DFT results

At the r2SCAN+U level, Sr16Cu7CoO28 (P1) (remark: the magnetic order is undecided) shows a maximum atomic magnetic moment μ$_{max}$ of 2.12 μB, a saturation magnetisation μ_0M_s of 0.03 T and a magnetic energy difference ΔE = E$_{other}$ − E$_{FM}$ (lowest-energy other order) of 0.0 meV per magnetic atom.

According to r2SCAN, trigonal Pd$_{7}$Ag$_{2}$ (P$\bar{3}$1m) (remark: the magnetic order is undecided) has a maximum atomic magnetic moment μ$_{max}$ of 0.28 μB, a saturation magnetisation μ_0M_s of 0.15 T, an absolute value of the spin polarization at E$_{F}$ of 39 % and a magnetic energy difference ΔE = E$_{other}$ − E$_{FM}$ (lowest-energy other order) of 3 meV per magnetic atom.

According to r2SCAN, full-Heusler Co$_{2}$ZrSi has a maximum atomic magnetic moment μ$_{max}$ of 1.20 μB, a saturation magnetisation μ_0M_s of 0.44 T, an absolute value of the spin polarization at E$_{F}$ of 100 % and a magnetic energy difference ΔE = E$_{other}$ − E$_{FM}$ (lowest-energy other order) of 145 meV per magnetic atom.

According to r2SCAN, orthorhombic TiRu$_{3}$O$_{8}$ (Immm) (remark: the magnetic order is undecided) has a maximum atomic magnetic moment μ$_{max}$ of 1.03 μB, a saturation magnetisation μ_0M_s of 0.00 T and an absolute value of the spin polarization at E$_{F}$ of 0.00 %.

At the r2SCAN level, tapiolite FeTa$_{2}$O$_{6}$ (remark: the magnetic order is undecided) shows a maximum atomic magnetic moment μ$_{max}$ of 3.47 μB and a saturation magnetisation μ_0M_s of 0.45 T. Measurements on it find an ordered moment of 4.08 μB (for Fe).

At the r2SCAN level, orthorhombic VSi$_{2}$ (Cmcm) shows a maximum atomic magnetic moment μ$_{max}$ of 0.73 μB, a saturation magnetisation μ_0M_s of 0.00 T, an absolute value of the spin polarization at E$_{F}$ of 0.00 % and a magnetic energy difference ΔE = E$_{other}$ − E$_{FM}$ (lowest-energy other order) of -19 meV per magnetic atom.

According to r2SCANh, CuNi2O4 (C2/m) has a maximum atomic magnetic moment μ$_{max}$ of 0.90 μB, a saturation magnetisation μ_0M_s of 0.17 T and a magnetic energy difference ΔE = E$_{other}$ − E$_{FM}$ (lowest-energy other order) of -34 meV per magnetic atom.

At the r2SCAN level, cubic Gd$_{3}$Sc$_{5}$O$_{12}$ (Ia$\bar{3}$d) (remark: the magnetic order is undecided) shows a maximum atomic magnetic moment μ$_{max}$ of 6.90 μB, a saturation magnetisation μ_0M_s of 0.00 T and a magnetic energy difference ΔE = E$_{other}$ − E$_{FM}$ (lowest-energy other order) of 0.0 meV per magnetic atom.

According to r2SCAN, orthorhombic MnNi$_{4}$ (Cmmm) has a maximum atomic magnetic moment μ$_{max}$ of 3.54 μB, a saturation magnetisation μ_0M_s of 1.33 T, an absolute value of the spin polarization at E$_{F}$ of 45 % and a magnetic energy difference ΔE = E$_{other}$ − E$_{FM}$ (lowest-energy other order) of 32 meV per magnetic atom. Experimentally, Ni0.8Mn0.2 (alloy) has an ordered moment of 0.98 μB (for Mn, 96 K, in 20 kOe field, neutron diffuse scattering) and a saturation moment per atom of 0.43 μB (96 K, at elevated temperature, not extrapolated to 0 K, magnetization).

According to PBEsol, hexagonal TaMn$_{2}$ (P6$_{3}$/mmc) (remark: the magnetic order is undecided) has a maximum atomic magnetic moment μ$_{max}$ of 0.63 μB, a saturation magnetisation μ_0M_s of 0.00 T, an absolute value of the spin polarization at E$_{F}$ of 0.00 % and a magnetic energy difference ΔE = E$_{other}$ − E$_{FM}$ (lowest-energy other order) of -2 meV per magnetic atom.

According to r2SCAN, triclinic Sr$_{4}$BiV$_{6}$MoO$_{22}$ (P1) has a maximum atomic magnetic moment μ$_{max}$ of 1.40 μB, a saturation magnetisation μ_0M_s of 0.00 T and a magnetic energy difference ΔE = E$_{other}$ − E$_{FM}$ (lowest-energy other order) of -8 meV per magnetic atom.

At the r2SCAN+U level, Sr3CaV12O32 (C2/m) (remark: the magnetic order is undecided) shows a maximum atomic magnetic moment μ$_{max}$ of 0.77 μB, a saturation magnetisation μ_0M_s of 0.07 T and a magnetic energy difference ΔE = E$_{other}$ − E$_{FM}$ (lowest-energy other order) of 0.0 meV per magnetic atom.

According to r2SCAN, orthorhombic Pr$_{5}$Eu (Cmmm) (remark: 4f moments left out) has a maximum atomic magnetic moment μ$_{max}$ of 7.20 μB, a saturation magnetisation μ_0M_s of 0.40 T, an absolute value of the spin polarization at E$_{F}$ of 43 % and a magnetic energy difference ΔE = E$_{other}$ − E$_{FM}$ (lowest-energy other order) of 50 meV per magnetic atom.

At the r2SCAN level, orthorhombic UCu$_{4}$Si$_{2}$ (Cmmm) shows a maximum atomic magnetic moment μ$_{max}$ of 2.28 μB, a saturation magnetisation μ_0M_s of 0.00 T, an absolute value of the spin polarization at E$_{F}$ of 0.00 % and a magnetic energy difference ΔE = E$_{other}$ − E$_{FM}$ (lowest-energy other order) of -50 meV per magnetic atom.

According to r2SCAN+rVV10, monoclinic ordered Ta$_{0.5}$Nb$_{0.5}$S$_{2}$ (Pm) has a maximum atomic magnetic moment μ$_{max}$ of 0.47 μB, a saturation magnetisation μ_0M_s of 0.00 T and a magnetic energy difference ΔE = E$_{other}$ − E$_{FM}$ (lowest-energy other order) of -33 meV per magnetic atom.

At the r2SCAN+rVV10 level, orthorhombic Hg$_{24}$Zn$_{7}$RuSe$_{32}$ (Fmm2) shows a maximum atomic magnetic moment μ$_{max}$ of 0.92 μB, a saturation magnetisation μ_0M_s of 0.00 T, an absolute value of the spin polarization at E$_{F}$ of 0.00 % and a magnetic energy difference ΔE = E$_{other}$ − E$_{FM}$ (lowest-energy other order) of -11 meV per magnetic atom.

According to r2SCAN+D4, monoclinic Zr$_{5}$As$_{2}$Te$_{4}$ (C2/m) (remark: the magnetic order is undecided) has a maximum atomic magnetic moment μ$_{max}$ of 0.18 μB, a saturation magnetisation μ_0M_s of 0.02 T, an absolute value of the spin polarization at E$_{F}$ of 10 % and a magnetic energy difference ΔE = E$_{other}$ − E$_{FM}$ (lowest-energy other order) of 3 meV per magnetic atom.

At the r2SCAN+U level, trigonal Al$_{4}$V$_{2}$O$_{9}$ (P$\bar{3}$c1) shows a maximum atomic magnetic moment μ$_{max}$ of 1.53 μB, a saturation magnetisation μ_0M_s of 0.00 T and a magnetic energy difference ΔE = E$_{other}$ − E$_{FM}$ (lowest-energy other order) of -2 meV per magnetic atom.

According to r2SCAN, PrCo12B6 (R-3m, rhombohedral) (remark: 4f moments left out) has a maximum atomic magnetic moment μ$_{max}$ of 1.35 μB, a saturation magnetisation μ_0M_s of 0.59 T, an absolute value of the spin polarization at E$_{F}$ of 27 % and a magnetic energy difference ΔE = E$_{other}$ − E$_{FM}$ (lowest-energy other order) of 22 meV per magnetic atom. As measured, it has a saturation moment per atom of 0.295 μB (SrNi12B6 type, 77 K).

At the r2SCAN level, monoclinic Sc$_{8}$C$_{4}$N (C2/m) shows a maximum atomic magnetic moment μ$_{max}$ of 0.04 μB, a saturation magnetisation μ_0M_s of 0.06 T and an absolute value of the spin polarization at E$_{F}$ of 50 %.

At the r2SCAN level, tetragonal CuMn$_{31}$N$_{32}$ (I4/mmm) shows a maximum atomic magnetic moment μ$_{max}$ of 3.42 μB, a saturation magnetisation μ_0M_s of 0.09 T, an absolute value of the spin polarization at E$_{F}$ of 2 % and a magnetic energy difference ΔE = E$_{other}$ − E$_{FM}$ (lowest-energy other order) of -118 meV per magnetic atom.

At the r2SCAN+rVV10 level, FeV2Se5 (P-1) (remark: the magnetic order is undecided) shows a maximum atomic magnetic moment μ$_{max}$ of 3.48 μB, a saturation magnetisation μ_0M_s of 0.15 T, an absolute value of the spin polarization at E$_{F}$ of 46 % and a magnetic energy difference ΔE = E$_{other}$ − E$_{FM}$ (lowest-energy other order) of -9 meV per magnetic atom.

According to r2SCAN, monoclinic NaNi$_{2}$O$_{4}$ (Pc) (remark: the magnetic order is undecided) has a maximum atomic magnetic moment μ$_{max}$ of 0.82 μB, a saturation magnetisation μ_0M_s of 0.00 T and a magnetic energy difference ΔE = E$_{other}$ − E$_{FM}$ (lowest-energy other order) of 0.0 meV per magnetic atom.

At the r2SCAN level, cubic NaSrMnH$_{6}$ (F$\bar{4}$3m) shows a maximum atomic magnetic moment μ$_{max}$ of 1.54 μB, a saturation magnetisation μ_0M_s of 0.00 T and a magnetic energy difference ΔE = E$_{other}$ − E$_{FM}$ (lowest-energy other order) of -3 meV per magnetic atom.

According to r2SCAN+rVV10, hexagonal Nb$_{2}$Co$_{3}$Ge (P6$_{3}$/mmc) has a maximum atomic magnetic moment μ$_{max}$ of 1.87 μB, a saturation magnetisation μ_0M_s of 0.91 T, an absolute value of the spin polarization at E$_{F}$ of 18 % and a magnetic energy difference ΔE = E$_{other}$ − E$_{FM}$ (lowest-energy other order) of 44 meV per magnetic atom.

At the HSE06 level, MoO(SO4) (P-1) shows a maximum atomic magnetic moment μ$_{max}$ of 1.45 μB, a saturation magnetisation μ_0M_s of 0.00 T and a magnetic energy difference ΔE = E$_{other}$ − E$_{FM}$ (lowest-energy other order) of -8 meV per magnetic atom.

According to r2SCAN, monoclinic Sr$_{15}$MnGe$_{16}$O$_{48}$ (Cm) (remark: the magnetic order is undecided) has a maximum atomic magnetic moment μ$_{max}$ of 4.31 μB, a saturation magnetisation μ_0M_s of 0.07 T and a magnetic energy difference ΔE = E$_{other}$ − E$_{FM}$ (lowest-energy other order) of 0.0 meV per magnetic atom.

At the r2SCAN level, orthorhombic Fe$_{5}$Co$_{6}$Al (Immm) shows a maximum atomic magnetic moment μ$_{max}$ of 3.10 μB, a saturation magnetisation μ_0M_s of 2.11 T, an absolute value of the spin polarization at E$_{F}$ of 48 % and a magnetic energy difference ΔE = E$_{other}$ − E$_{FM}$ (lowest-energy other order) of 194 meV per magnetic atom.

According to HSE06, monoclinic Na$_{2}$CuF$_{4}$ (P2$_{1}$/c) (remark: the magnetic order is undecided) has a maximum atomic magnetic moment μ$_{max}$ of 0.82 μB, a saturation magnetisation μ_0M_s of 0.13 T and a magnetic energy difference ΔE = E$_{other}$ − E$_{FM}$ (lowest-energy other order) of 0.0 meV per magnetic atom.

At the r2SCAN+rVV10 level, monoclinic MnNbSe$_{5}$ (P2$_{1}$/m) (remark: the magnetic order is undecided) shows a maximum atomic magnetic moment μ$_{max}$ of 3.64 μB, a saturation magnetisation μ_0M_s of 0.28 T, an absolute value of the spin polarization at E$_{F}$ of 61 % and a magnetic energy difference ΔE = E$_{other}$ − E$_{FM}$ (lowest-energy other order) of -1 meV per magnetic atom.

At the r2SCAN level, orthorhombic Tc$_{6}$Co$_{5}$Ga (Pmma) (remark: the magnetic order is undecided) shows a maximum atomic magnetic moment μ$_{max}$ of 1.46 μB, a saturation magnetisation μ_0M_s of 0.00 T and an absolute value of the spin polarization at E$_{F}$ of 0.00 %.

According to r2SCAN, monoclinic Ca$_{2}$BiMnO$_{6}$ (P2$_{1}$/c) has a maximum atomic magnetic moment μ$_{max}$ of 2.65 μB, a saturation magnetisation μ_0M_s of 0.00 T, an absolute value of the spin polarization at E$_{F}$ of 0.00 % and a magnetic energy difference ΔE = E$_{other}$ − E$_{FM}$ (lowest-energy other order) of -17 meV per magnetic atom.